Ca2Pt3Cu (space group R-3m), Co substituting for Cu, 1 in 4 by DFT (r2SCAN) → N(E) within ~0.4 eV of EF 0.481 states/eV per atom, spin polarization near the Fermi level -4.87 %, net magnetic moment of the simulation cell (spin only) 2.16 μB, maximum local spin moment 1.979 μB
Pd2InSb (space group P21/c) by SevenNet-l3i5 (machine-learned potential) → isotropic shear modulus μ (Hill approximation) 19.44 GPa, modulus of elasticity (Hill average) 54.63 GPa, VRH Poisson's ratio 0.405, polycrystalline P-wave velocity 3.618 km/s, transverse acoustic velocity vT in polycrystalline form 1.445 km/s, θD from elastic constants 179.4 K